We ran r2SCAN on CuPt$_2$Ni$_2$ [Immm] and found that its absolute local spin moment on Ni including SOC is 0.88 μB, its absolute local spin moment on Pt including SOC is 0.27 μB and its total spin mag. moment incl. SO coupling is 2.16 μB per formula unit.